When F on strained Si(111) (ε = +1%) is calculated with VASP (PBE), the energy of grafting is -0.847 eV per site.

We ran PBEsol on −2%-strained (111)-oriented diamond with nitrogen surface termination and found that its energy of grafting is 0.772 eV per site.